PBEsol at r2SCAN's lattice gives the (Li$_{Ga}$–Ge$_{Ga}$) defect complex in wurtzite GaN in P6$_{3}$mc (Cs geometry, charge q = -1) a mean distance from Li to 4 N neighbours (for the defect's Li) of 2.032 Å.